Relaxed structures from a DFT study of As on Ga's site at the P core of the 90° Shockley partial in GaP (F-43m)

They can include metastable forms and reference structures, such as a clean host or a free molecule. Learned potentials proposed many of the starting structures, and made any amorphous part.

Carriers that the clean core traps (288 Ga and 288 P atoms, charge +2), relaxed in r2SCAN:
576
Lattice="18.8726 -18.9398 0.0166 21.1277 18.9398 -0.0294 0 0 15.4207" pbc="T T T"
Ga 21.848 -15.37 0.01
P 15.073 -13.013 0.01
Ga 17.305 -12.22 0.01
P 10.559 -9.865 0.02
P 17.276 -9.855 0.007
Ga 19.506 -9.069 0.005
P 19.543 -6.704 0.005
P 26.159 -6.714 0.002
Ga 28.376 -5.96 0.021
Ga 8.267 -5.893 0.015
Ga 15.099 -5.908 0.002
Ga 21.772 -5.914 0.002
P 28.439 -3.593 0.016
P 8.18 -3.526 0.013
P 15.22 -3.543 0
P 21.893 -3.548 -0.001
Ga 3.661 -2.762 0.009
Ga 17.492 -2.76 0.002
P 3.324 -0.402 0.048
P 17.818 -0.408 0.003
Ga 1.062 0.405 0.002
P 34.082 2.713 0.002
P 20.333 2.761 -0.005
P 13.799 2.893 -0.005
Ga 16.006 3.612 -0.003
Ga 22.577 3.564 -0.008
Ga 36.308 3.564 -0.014
P 22.682 5.923 -0.003
P 29.431 5.861 0.032
P 16.07 5.951 0.005
Ga 18.28 6.724 -0.002
Ga 24.924 6.702 0.001
Ga 31.677 6.681 -0.001
P 11.67 9.057 -0.009
P 18.296 9.076 0.002
P 24.956 9.069 -0.002
Ga 13.879 9.818 0.027
Ga 20.507 9.868 -0.006
Ga 27.193 9.857 0.009
P 20.467 12.229 -0.011
P 27.167 12.229 -0.007
Ga 16.051 12.947 -0.007
Ga 22.682 13.018 -0.014
P 22.572 15.381 -0.025
Ga 18.127 16.15 -0.023
Ga 7.583 0.419 0.062
Ga 29.415 3.472 0.087
P 13.853 12.163 0.069
Ga 30.661 -2.892 0.224
Ga 13.408 0.595 0.202
P 31.264 -0.599 0.748
Ga 11.124 0.603 1.338
P 33.331 -0.599 1.64
P 11.764 -3.439 1.801
P 10.55 2.844 1.833
P 16.328 -16.17 1.931
Ga 18.544 -15.367 1.935
P 18.43 -13.01 1.934
P 25.042 -12.976 1.916
Ga 13.913 -12.256 1.939
Ga 20.645 -12.219 1.932
P 13.91 -9.869 1.934
P 20.613 -9.86 1.93
P 27.219 -9.854 1.917
Ga 16.154 -9.072 1.937
Ga 22.826 -9.066 1.93
Ga 29.44 -9.134 1.93
P 29.432 -6.801 1.936
P 16.195 -6.698 1.941
P 22.856 -6.709 1.929
P 9.45 -6.643 1.938
Ga 18.442 -5.917 1.935
Ga 25.073 -5.935 1.927
Ga 11.707 -5.834 1.879
P 25.165 -3.574 1.921
P 4.825 -3.537 1.945
P 18.568 -3.55 1.938
Ga 33.752 -2.921 1.932
Ga 27.379 -2.822 1.936
Ga 14.109 -2.717 1.907
Ga 20.817 -2.75 1.924
P 27.703 -0.462 1.865
P 21.138 -0.396 1.904
Ga 16.812 0.415 1.942
Ga 23.405 0.407 1.855
Ga 37.764 0.413 1.888
P 4.074 2.767 1.92
P 17.036 2.769 1.926
P 23.695 2.759 1.909
Ga 32.839 3.432 1.93
Ga 25.977 3.522 1.917
Ga 6.238 3.622 1.89
Ga 19.259 3.563 1.924
Ga 12.717 3.683 1.908
P 32.794 5.835 1.918
P 19.359 5.921 1.926
P 26.053 5.895 1.923
P 12.764 6.004 1.928
Ga 14.982 6.724 1.934
Ga 21.581 6.718 1.925
Ga 8.366 6.751 1.877
P 14.986 9.063 1.95
P 21.614 9.08 1.924
P 28.334 9.06 1.937
Ga 17.191 9.848 1.931
Ga 23.84 9.87 1.923
P 17.151 12.201 1.93
P 23.812 12.237 1.917
Ga 19.349 13.003 1.918
Ga 26.041 13.035 1.922
P 19.238 15.363 1.905
Ga 21.431 16.167 1.901
P 21.126 18.531 1.897
Ga 9.439 -9.041 1.951
Ga 31.628 -6.054 2.04
Ga 7.056 -2.706 1.976
P 14.591 -0.388 1.979
Ga 4.437 0.415 1.971
Ga 28.31 6.668 1.964
P 6.732 -0.345 2.093
P 30.49 2.653 2.065
P 31.588 -3.716 2.173
Ga 29.857 0.364 2.374
P 11.318 -0.362 3.568
Ga 26.597 0.384 3.745
Ga 34.304 0.388 3.713
Ga 26.115 -9.107 3.849
P 12.813 -6.639 3.837
Ga 24.116 -2.766 3.845
Ga 10.735 -2.67 3.779
P 24.387 -0.409 3.819
P 36.605 -0.414 3.755
Ga 1.078 0.409 3.84
P 34.054 2.736 3.835
P 13.747 2.779 3.82
P 20.343 2.762 3.848
P 7.29 2.889 3.837
Ga 22.589 3.559 3.84
Ga 36.302 3.552 3.823
Ga 9.48 3.679 3.78
P 22.694 5.924 3.847
P 9.467 6.009 3.8
Ga 24.936 6.711 3.848
P 24.975 9.086 3.847
P 20.459 12.218 3.846
P 27.218 12.282 3.845
Ga 22.673 13.008 3.842
P 22.557 15.37 3.831
Ga 18.127 16.17 3.823
P 19.652 -16.173 3.862
Ga 21.852 -15.368 3.863
P 15.07 -13.025 3.861
P 21.745 -13.015 3.86
Ga 17.303 -12.228 3.86
Ga 23.946 -12.221 3.856
P 10.559 -9.872 3.873
P 17.278 -9.864 3.86
P 23.909 -9.872 3.856
Ga 19.507 -9.075 3.858
Ga 12.792 -9.035 3.855
P 26.117 -6.769 3.855
P 19.546 -6.712 3.857
Ga 28.337 -6.087 3.863
Ga 15.08 -5.882 3.865
Ga 21.772 -5.917 3.855
Ga 8.335 -5.796 3.871
P 28.328 -3.767 3.851
P 21.889 -3.555 3.851
P 34.843 -3.619 3.875
P 15.174 -3.507 3.874
P 8.353 -3.377 3.872
Ga 3.638 -2.772 3.862
Ga 17.467 -2.745 3.862
P 3.316 -0.41 3.862
P 17.806 -0.393 3.899
Ga 13.534 0.414 3.901
Ga 20.073 0.408 3.856
P 27.073 2.713 3.87
Ga 15.959 3.56 3.851
P 16.047 5.915 3.86
P 29.426 5.855 3.917
Ga 18.262 6.701 3.853
Ga 31.678 6.67 3.855
Ga 11.674 6.757 3.852
P 11.666 9.087 3.857
P 18.287 9.057 3.855
Ga 13.888 9.809 3.885
Ga 20.498 9.857 3.851
Ga 27.216 9.891 3.857
P 13.87 12.143 3.925
Ga 16.051 12.963 3.864
Ga 29.401 3.466 3.984
Ga 30.444 -2.921 4.102
Ga 7.704 0.589 4.064
P 29.876 -0.614 4.645
Ga 9.984 0.601 5.205
P 27.8 -0.606 5.511
P 33.425 -0.466 5.687
Ga 37.732 0.403 5.697
P 10.524 2.843 5.691
Ga 12.728 3.602 5.748
Ga 8.371 6.746 5.743
P 21.126 18.539 5.729
P 16.306 -16.177 5.783
Ga 18.529 -15.377 5.788
P 18.42 -13.017 5.791
P 25.043 -12.976 5.794
Ga 13.947 -12.218 5.789
Ga 20.638 -12.227 5.789
P 20.606 -9.867 5.788
P 27.221 -9.854 5.778
P 13.926 -9.844 5.779
Ga 16.167 -9.063 5.785
Ga 22.819 -9.075 5.782
Ga 29.436 -9.113 5.804
Ga 9.439 -9.044 5.8
P 29.431 -6.778 5.811
P 16.205 -6.695 5.781
P 22.845 -6.721 5.784
P 9.449 -6.646 5.797
Ga 25.061 -5.961 5.783
Ga 18.45 -5.915 5.783
Ga 11.704 -5.835 5.783
P 4.807 -3.558 5.782
P 18.574 -3.552 5.78
P 25.132 -3.608 5.782
P 11.756 -3.436 5.782
Ga 27.342 -2.914 5.761
Ga 20.823 -2.753 5.779
Ga 33.734 -2.831 5.787
Ga 7.03 -2.726 5.782
Ga 14.079 -2.694 5.824
P 21.137 -0.399 5.782
Ga 4.317 0.419 5.804
Ga 16.692 0.412 5.828
Ga 23.375 0.418 5.763
P 4.07 2.775 5.777
P 17.022 2.761 5.781
P 23.676 2.768 5.776
Ga 25.944 3.549 5.772
Ga 32.922 3.54 5.802
Ga 6.245 3.622 5.789
Ga 19.254 3.553 5.775
P 12.753 5.947 5.766
P 19.356 5.915 5.779
P 26.042 5.914 5.783
P 32.843 5.906 5.78
Ga 14.967 6.705 5.789
Ga 21.581 6.709 5.775
Ga 28.296 6.693 5.819
P 14.981 9.049 5.809
P 21.612 9.072 5.776
P 28.329 9.076 5.792
Ga 17.189 9.833 5.783
Ga 23.839 9.858 5.775
P 17.157 12.184 5.781
P 23.806 12.225 5.768
Ga 19.349 13.007 5.771
Ga 26.033 13.017 5.767
P 19.236 15.371 5.756
Ga 21.431 16.174 5.757
Ga 31.638 -6.042 5.865
P 31.606 -3.701 5.948
P 6.53 -0.394 5.855
P 14.387 -0.337 5.938
P 30.687 2.701 5.925
Ga 31.286 0.407 6.228
P 9.792 -0.386 7.421
Ga 10.411 -2.695 7.628
P 24.538 -0.406 7.629
Ga 26.847 0.388 7.581
Ga 34.539 0.372 7.569
Ga 9.489 3.646 7.633
P 19.647 -16.174 7.716
Ga 21.848 -15.37 7.72
P 15.073 -13.013 7.72
P 21.75 -13.011 7.716
Ga 17.305 -12.22 7.72
Ga 23.944 -12.185 7.711
P 10.559 -9.865 7.73
P 17.276 -9.855 7.718
P 23.923 -9.838 7.711
Ga 12.801 -9.058 7.711
Ga 19.506 -9.069 7.716
Ga 26.137 -9.067 7.704
P 12.839 -6.677 7.691
P 19.543 -6.704 7.715
P 26.159 -6.714 7.712
Ga 28.376 -5.96 7.731
Ga 8.267 -5.893 7.725
Ga 15.099 -5.908 7.713
Ga 21.772 -5.914 7.713
P 28.439 -3.593 7.726
P 34.835 -3.645 7.701
P 8.181 -3.525 7.724
P 15.22 -3.543 7.71
P 21.893 -3.548 7.71
Ga 3.661 -2.762 7.72
Ga 17.492 -2.76 7.713
Ga 24.125 -2.754 7.703
P 17.818 -0.408 7.713
P 36.746 -0.422 7.656
Ga 1.062 0.405 7.712
Ga 20.058 0.408 7.696
P 27.109 2.733 7.674
P 34.083 2.713 7.712
P 7.332 2.787 7.697
P 20.333 2.761 7.706
P 13.798 2.893 7.705
Ga 16.006 3.611 7.707
Ga 22.577 3.564 7.703
Ga 36.308 3.564 7.696
P 22.682 5.923 7.707
P 29.431 5.861 7.742
P 9.463 5.98 7.665
P 16.07 5.951 7.716
Ga 11.675 6.723 7.693
Ga 18.28 6.724 7.708
Ga 24.924 6.702 7.712
Ga 31.677 6.681 7.709
P 11.67 9.057 7.702
P 18.296 9.076 7.713
P 24.956 9.069 7.708
Ga 13.879 9.818 7.738
Ga 20.507 9.868 7.704
Ga 27.193 9.857 7.719
P 20.467 12.229 7.699
P 27.167 12.23 7.703
Ga 16.051 12.947 7.703
Ga 22.682 13.018 7.696
P 22.572 15.381 7.685
Ga 18.127 16.15 7.687
P 3.325 -0.402 7.758
Ga 7.583 0.419 7.773
Ga 29.415 3.472 7.797
P 13.853 12.163 7.779
Ga 30.661 -2.892 7.934
Ga 13.409 0.596 7.911
P 31.265 -0.599 8.458
Ga 11.123 0.603 9.051
P 33.332 -0.6 9.35
P 11.764 -3.44 9.512
P 10.55 2.844 9.544
P 16.328 -16.17 9.642
Ga 18.544 -15.367 9.646
P 18.43 -13.01 9.644
P 25.042 -12.976 9.626
Ga 13.913 -12.256 9.649
Ga 20.645 -12.219 9.643
P 13.91 -9.869 9.644
P 20.613 -9.86 9.641
P 27.219 -9.854 9.628
Ga 16.154 -9.072 9.648
Ga 22.826 -9.066 9.641
Ga 29.44 -9.133 9.64
P 29.432 -6.801 9.646
P 22.856 -6.709 9.639
P 9.449 -6.643 9.648
Ga 18.442 -5.917 9.645
Ga 25.073 -5.935 9.637
Ga 11.707 -5.834 9.589
P 25.165 -3.574 9.632
P 18.568 -3.55 9.648
Ga 33.752 -2.922 9.642
Ga 27.379 -2.822 9.646
Ga 14.108 -2.717 9.618
Ga 20.817 -2.75 9.635
P 27.703 -0.462 9.576
P 21.137 -0.396 9.615
Ga 23.406 0.408 9.566
Ga 37.764 0.413 9.598
P 4.074 2.767 9.631
P 17.035 2.769 9.636
P 23.695 2.759 9.62
Ga 32.839 3.432 9.64
Ga 25.977 3.522 9.628
Ga 6.238 3.622 9.601
Ga 19.259 3.563 9.635
Ga 12.717 3.683 9.619
P 32.794 5.835 9.629
P 19.359 5.921 9.636
P 26.053 5.895 9.633
P 12.763 6.004 9.638
Ga 14.982 6.724 9.645
Ga 21.581 6.718 9.635
Ga 8.366 6.752 9.588
P 21.614 9.08 9.634
P 28.334 9.06 9.647
Ga 17.191 9.848 9.642
Ga 23.84 9.87 9.634
P 17.151 12.201 9.641
P 23.812 12.237 9.628
Ga 19.349 13.003 9.629
Ga 26.041 13.035 9.632
P 19.238 15.363 9.615
Ga 21.431 16.167 9.611
P 21.126 18.531 9.608
Ga 9.439 -9.041 9.661
P 16.195 -6.698 9.651
P 4.825 -3.537 9.656
Ga 7.056 -2.706 9.687
P 14.59 -0.388 9.689
Ga 4.437 0.415 9.682
Ga 16.812 0.415 9.652
Ga 28.31 6.668 9.674
P 14.986 9.063 9.66
Ga 31.628 -6.053 9.75
P 6.733 -0.345 9.804
P 30.49 2.653 9.775
P 31.588 -3.716 9.883
Ga 29.858 0.365 10.085
P 11.319 -0.363 11.279
Ga 34.304 0.387 11.422
P 12.813 -6.639 11.547
Ga 10.735 -2.67 11.489
P 24.387 -0.408 11.529
P 36.605 -0.414 11.466
Ga 1.078 0.408 11.55
Ga 26.597 0.384 11.455
P 34.054 2.736 11.545
P 13.747 2.779 11.531
P 7.289 2.889 11.547
Ga 36.302 3.552 11.533
Ga 9.48 3.68 11.492
P 9.467 6.009 11.51
P 22.557 15.37 11.541
Ga 18.127 16.17 11.534
P 19.652 -16.173 11.573
Ga 21.852 -15.368 11.574
P 15.07 -13.024 11.571
P 21.745 -13.015 11.571
Ga 17.302 -12.228 11.57
Ga 23.946 -12.221 11.566
P 10.559 -9.872 11.583
P 17.278 -9.864 11.57
P 23.909 -9.872 11.567
Ga 19.507 -9.075 11.569
Ga 26.115 -9.107 11.559
Ga 12.792 -9.035 11.565
P 26.117 -6.769 11.565
P 19.547 -6.712 11.568
Ga 28.337 -6.087 11.573
Ga 15.08 -5.882 11.575
Ga 21.772 -5.917 11.565
Ga 8.335 -5.796 11.581
P 28.329 -3.767 11.561
P 21.89 -3.555 11.561
P 34.843 -3.619 11.586
P 15.174 -3.507 11.584
P 8.353 -3.376 11.582
Ga 3.638 -2.772 11.573
Ga 24.116 -2.766 11.556
Ga 17.467 -2.745 11.572
P 3.315 -0.41 11.572
P 17.805 -0.393 11.609
Ga 13.534 0.414 11.612
Ga 20.073 0.408 11.566
P 27.073 2.713 11.58
P 20.342 2.762 11.558
Ga 15.959 3.56 11.562
Ga 22.589 3.559 11.551
P 16.047 5.915 11.57
P 22.694 5.924 11.557
P 29.426 5.855 11.628
Ga 18.262 6.701 11.564
Ga 24.936 6.711 11.559
Ga 31.678 6.67 11.565
Ga 11.674 6.757 11.562
P 11.666 9.087 11.568
P 18.287 9.057 11.565
P 24.975 9.086 11.558
Ga 13.888 9.809 11.595
Ga 20.498 9.857 11.562
Ga 27.216 9.891 11.567
P 13.87 12.143 11.636
P 20.459 12.218 11.556
P 27.218 12.282 11.555
Ga 16.051 12.964 11.574
Ga 22.673 13.008 11.552
Ga 29.401 3.466 11.694
Ga 30.444 -2.921 11.812
Ga 7.704 0.589 11.775
P 29.876 -0.613 12.355
Ga 9.983 0.6 12.915
P 27.8 -0.605 13.222
P 33.425 -0.466 13.398
Ga 37.732 0.403 13.407
P 10.524 2.843 13.401
P 21.125 18.539 13.439
P 16.306 -16.177 13.493
Ga 18.529 -15.377 13.498
P 18.42 -13.017 13.501
P 25.043 -12.976 13.504
Ga 13.947 -12.218 13.499
Ga 20.638 -12.227 13.5
P 20.606 -9.867 13.499
P 27.221 -9.854 13.488
P 13.926 -9.844 13.49
Ga 16.167 -9.063 13.496
Ga 22.819 -9.075 13.493
Ga 29.437 -9.113 13.514
Ga 9.439 -9.044 13.51
P 29.431 -6.778 13.521
P 16.205 -6.695 13.491
P 22.845 -6.721 13.495
P 9.449 -6.646 13.508
Ga 25.061 -5.96 13.494
Ga 18.45 -5.915 13.494
Ga 11.704 -5.835 13.493
P 4.807 -3.558 13.493
P 18.574 -3.552 13.49
P 25.132 -3.608 13.492
P 11.756 -3.436 13.493
Ga 27.342 -2.913 13.472
Ga 20.823 -2.753 13.489
Ga 33.734 -2.831 13.498
Ga 7.029 -2.725 13.492
Ga 14.079 -2.694 13.535
P 21.137 -0.399 13.492
Ga 4.316 0.419 13.514
Ga 16.692 0.412 13.539
Ga 23.375 0.418 13.473
P 4.07 2.775 13.487
P 17.022 2.761 13.492
P 23.676 2.768 13.487
Ga 25.944 3.549 13.482
Ga 32.922 3.54 13.513
Ga 6.245 3.622 13.499
Ga 12.728 3.601 13.459
Ga 19.254 3.553 13.485
P 12.753 5.947 13.476
P 19.356 5.915 13.49
P 26.042 5.914 13.494
P 32.843 5.906 13.49
Ga 8.371 6.746 13.453
Ga 14.967 6.705 13.499
Ga 21.581 6.709 13.485
Ga 28.296 6.693 13.529
P 14.981 9.049 13.519
P 21.612 9.072 13.487
P 28.329 9.076 13.502
Ga 17.189 9.833 13.493
Ga 23.839 9.858 13.485
P 17.157 12.184 13.491
P 23.806 12.225 13.478
Ga 19.349 13.007 13.481
Ga 26.033 13.017 13.478
P 19.236 15.371 13.466
Ga 21.431 16.174 13.467
Ga 31.638 -6.042 13.575
P 6.529 -0.394 13.565
P 14.388 -0.337 13.649
P 30.686 2.701 13.635
P 31.606 -3.701 13.659
Ga 31.286 0.407 13.938
P 9.791 -0.386 15.13
Ga 10.411 -2.694 15.338
P 24.537 -0.407 15.339
Ga 26.847 0.388 15.291
Ga 34.538 0.372 15.28
Ga 9.489 3.646 15.344
P 19.647 -16.174 15.426
P 21.75 -13.011 15.427
Ga 23.944 -12.186 15.421
P 23.923 -9.838 15.421
Ga 12.801 -9.058 15.421
Ga 26.137 -9.066 15.415
P 12.839 -6.677 15.402
P 34.835 -3.645 15.412
Ga 24.125 -2.754 15.413
P 36.746 -0.422 15.367
Ga 20.058 0.408 15.406
P 27.109 2.733 15.385
P 7.332 2.786 15.407
P 9.463 5.98 15.375
Ga 11.675 6.723 15.403
